PBE run on half-Heusler CoZrSb (F-43m, no. 216) finished: net magnetic moment = 0.00 μB/atom
HSEsol run on wurtz-stannite GaCd2AgS4 finished: net magnetic moment = 0.00 μB/atom
r²SCAN run on MgCuAs (R3) finished: net magnetic moment = 0.00 μB/atom
r2SCAN+rVV10 run on BeScNS (P63mc) finished: net magnetic moment = 0.00 μB/atom
r²SCAN run on CrSi2N4 (P6_3/mmc, no. 194) finished: net magnetic moment = 0.00 μB/atom
r2SCAN+U+rVV10 run on BaVO3 (barium vanadium oxide) (Cmc2_1, no. 36) (remark: the magnetic order is undecided) finished: net magnetic moment = 0.20 μB/atom
r²SCAN run on OsInGa2 intermetallic (P4_2nm, no. 102) finished: net magnetic moment = 0.00 μB/atom
r2SCAN+rVV10 run on ordered Cs3Sb0.5As0.5 (R-3m, no. 166) finished: net magnetic moment = 0.00 μB/atom
PBE run on Ti2Sc3GeSi2 (Cmcm, no. 63) finished: net magnetic moment = 0.00 μB/atom
PBE run on RbKPd intermetallic (Pnma, no. 62) finished: net magnetic moment = 0.00 μB/atom
r2SCAN+rVV10 run on TlRe3Te4Cl2 (I-4m2) finished: net magnetic moment = 0.00 μB/atom
PBE run on lead tetrachloride (P4_12_12, no. 92) finished: net magnetic moment = 0.00 μB/atom